We ran DFT-LDA on orthorhombic MnTaV2 in Immm, No. 71 and found that its cell volume per atom is 13.1 A^3/atom.